{"compound": "Sc2RbF7", "space_group": "Cmmm", "method": "hybrid DFT (HSE06)", "calculated smallest direct gap [eV]": 8.315}